With hybrid DFT (HSE06), we obtain for a Te-on-As substitution adjacent to a vacancy on the Ga sublattice in GaAs (gallium arsenide) (charge -1, spin 1/2, about Cs symmetry, nucleus: As with 4 Ga at 2.45 to 2.47 Å, 4.05 Å from the atom with the most spin) (remark: sensitive to the k-mesh; rough, as it's sensitive to the k-mesh) a quadrupole coupling eQVzz/h of ⁷⁵As of 9.62 MHz and a field-gradient asymmetry η of 0.53.